formula  space group  method  result
SrNdSi4  I-4m2  r²SCAN  relative width of the superconducting gap distribution on the Fermi surface in r2SCAN, with any spin-orbit coupling correction 34 %; clean-limit λ_L (r2SCAN, SOC-corrected where applicable) 57 nm; r2SCAN superconducting coherence length in the clean limit, including any spin-orbit correction 287 nm; λ × mean-squared phonon energy from r2SCAN (SOC correction included, if any) 341 meV²; logarithmic moment ω_log of the Eliashberg spectral function at the r2SCAN level, after any spin-orbit correction 19.5 meV
Ti5Al2N3  R-3m  r²SCAN  relative width of the superconducting gap distribution on the Fermi surface in r2SCAN, with any spin-orbit coupling correction 153 %; clean-limit λ_L (r2SCAN, SOC-corrected where applicable) 81 nm; r2SCAN superconducting coherence length in the clean limit, including any spin-orbit correction 220 nm; λ × mean-squared phonon energy from r2SCAN (SOC correction included, if any) 902 meV²; logarithmic moment ω_log of the Eliashberg spectral function at the r2SCAN level, after any spin-orbit correction 37.7 meV
SrZnGe2  Cmcm  r²SCAN  relative width of the superconducting gap distribution on the Fermi surface in r2SCAN, with any spin-orbit coupling correction 55 %; clean-limit λ_L (r2SCAN, SOC-corrected where applicable) 55 nm; r2SCAN superconducting coherence length in the clean limit, including any spin-orbit correction 362 nm; λ × mean-squared phonon energy from r2SCAN (SOC correction included, if any) 105 meV²; logarithmic moment ω_log of the Eliashberg spectral function at the r2SCAN level, after any spin-orbit correction 8.7 meV; superconducting thermodynamic critical field B_c at T = 0 K 13 mT